Simulation summary

rhombohedral BiScAl2O6 in R3, rhombohedral / DFT-PBEsol / average volume per atom: 10.4 Å^3/atom
trigonal PbCdSSe in P3m1, trigonal / DFT-PBE / average volume per atom: 25.5 Å^3/atom